Computed values

Calculations on the Ru-O pair (Ru on Rh's site and interstitial O) in Rh [Fm-3m] (108-site supercell, 1.91 Å apart, sharing no host neighbours, O beside 3 Rh) with PBEsol on rescaled r2SCAN geometries (remark: not checked against measurements) yield a binding energy (positive for attraction) of 0.139 eV.
With r2SCAN ΔSCF on r2SCAN+rVV10 geometries, we obtain for an O atom (bonded to H and C; donating an H bond to N) of intact adsorbed HCOOH on clean (0001) surface of β-Si3N4 (coverage 0.67 × 10¹⁴ cm⁻²) (remark: its lab check passed, but had no case like this; the surface is metastable, as it has a lower form; at best metastable, as a reacted form is lower) a BE(O 1s) relative to E_vac of the surface prior to adsorption (single-line experimental calibration) of 537.98 eV.
Calculations on a B–Se defect pair (BSi–SeSi) in diamond cubic Si (net spin moment: 0 μB for charge +1, 1 μB for charge 0) with r2SCAN meta-GGA (remark: such values missed their lab check) yield a Franck–Condon energy EFC in final charge state +1, from the ground-state geometry of initial charge state 0 of 0.03 eV, a Huang–Rhys factor in charge state +1, starting from the geometry of charge state 0 of 0.73, an effective vibrational quantum ħΩ at charge +1 along the generalized coordinate Q between charge states +1 and 0 of 36 meV, a Franck–Condon energy EFC in final charge state 0, from the ground-state geometry of initial charge state +1 of 0.03 eV, a Huang–Rhys factor in charge state 0, starting from the geometry of charge state +1 of 0.71 and an effective vibrational quantum ħΩ at charge 0 along the generalized coordinate Q between charge states +1 and 0 of 35 meV.
With rev-vdW-DF2, we obtain for FeRu2(CO)12 in solid form (molecular crystal, space group Aea2, 4 formula units per primitive cell) (remark: this method missed its lab check on differences between like compounds; melting and decomposition are ignored; this method overstates metal-organics' vapor pressures, on average over tenfold; a very soft mode may overstate the entropy and pressure; this functional's sublimation energies depend on the pseudopotentials) a log10(p_vap/Pa) at 0 °C of -0.3, a log10(p_vap/Pa) at 25 °C of 1.3, a log10(p_vap/Pa) at 50 °C of 2.7, a log10(p_vap/Pa) at 100 °C of 4.8 and a subl. temp. (VP = 1 mmHg) of 313 K.
Calculations on the reactant complex of the gas-phase abstraction Cu(P(CH3)3)Cp + O → Cu(P(CH2)(CH3)2)Cp + OH (2S+1 = 3) with r2SCAN-D4//ωB97X-D3(BJ) (remark: not checked against measurements) yield a ΔH_298 with respect to the isolated reactants of -183.8 kJ/mol.
Calculations on O at a vacancy of Ni near Ni on Al's site in Ni5Al3 [Cmmm] (replacing one 4j Al atom, with the a axis shorter than b) with r2SCAN meta-GGA (remark: not checked against measurements; probably only metastable against splitting into two defects) yield a formation energy relative to that of off-center O on Al's site, at the 4j Al site of -0.49 eV.
With r2SCAN meta-GGA, we obtain for a Ga atom (bonded to 5 O; 2.48 Å from the defect) at interstitial H (charge +1; as a hydroxyl; nearest metals Ga at 2.5 Å, In at 2.9 Å, In at 2.9 Å, Ga at 3.0 Å and Ga at 3.2 Å) in amorphous In-Ga oxide (In:Ga = 1:2) (remark: such values missed their lab check; a learned potential made the glass; the structure isn't a minimum in HSE06) a ⁷¹Ga quadrupolar coupling constant C_Q of -17.2 MHz and an asymmetry parameter of the nuclear quadrupole interaction of 0.66.
With LC-ωPBE, we obtain for a Si dangling bond with back-bonds to two Si and one Ge near the interface between SiO2 and Si0.75Ge0.25(110) pseudomorphic to Si (0.8 Å into the Si0.75Ge0.25 from interface 2, total charge 0, reaction: Si• + H2 → Si-H + H) (remark: one path at one site in one model; the same calculation in HSE06 missed its lab check) an asymptotic reaction energy (separated reactants to separated products) of 1.06 eV.